fluorinated silica glass (SiOF) at 7 at.% F (simulated as Si₃₆F₈O₆₈), one HF molecule, single-cell bottleneck in a ring containing 6 silicon and 6 oxygen atoms, center-to-nearest-atom distance 2.26 Å in the pristine glass, closest approach 1.56 Å between H and O by transition-state theory on r2SCAN+rVV10 (remark: not checked against measurements; the glass is a bond-switching model; uncertain by an order of magnitude or more; a real film may be far more permeable) -> log10(P in mol/m/s/Pa) for the given cell, dilute-gas regime, 200 °C -15.9, log10(P in mol/m/s/Pa) for the given cell, dilute-gas regime, 400 °C -15.6, log10(P in mol/m/s/Pa) for the given cell, dilute-gas regime, 900 °C -15.2
H-free a-SiO_xC_y with 9 at.% C (cell composition Si₄₂C₁₀O₆₄), one Ar atom, closest guest–host pair Ar···O at 2.44 Å, in one cell's bottleneck, bounded by a ring of 6 Si, 1 C and 5 O and centred 1.79 Å from the nearest atom of the glass without the guest by transition-state theory on r2SCAN+rVV10 (remark: not checked against measurements; the glass is a bond-switching model; may hold only below about 10^5 Pa; uncertain by an order of magnitude or more; a real film may be far more permeable) -> log10(P in mol/m/s/Pa) for the given cell, dilute-gas regime, 25 °C -66.7
amorphous SiOCN with 11% H (modelled as Si40O40N18C10H14), one CH4 molecule, at one cell's bottleneck, in a ring of 11 Si, 2 C, 2 N and 7 O atoms, centred 2.29 Å from the nearest atom of the undisturbed glass, closest contact H to H 1.88 Å by transition-state theory on r2SCAN+rVV10 (remark: not checked against measurements; the glass is a bond-switching model; may hold only below about 10^5 Pa; uncertain by an order of magnitude or more; a real film may be far more permeable) -> log10(P in mol/m/s/Pa) for the given cell, dilute-gas regime, 25 °C -22.1
SiBCN glass (H atomic fraction 8%, model stoichiometry Si₂₈B₂₄N₅₄C₈H₁₀), one Kr atom by transition-state theory on r2SCAN on r2SCAN+rVV10 geometries (remark: not checked against measurements; the glass is a bond-switching model; may hold only below about 10^5 Pa; uncertain by an order of magnitude or more; a real film may be far more permeable) -> median log10 gas permeability over 5 cells (mol·m⁻¹·s⁻¹·Pa⁻¹, dilute limit, 25 °C) -57.2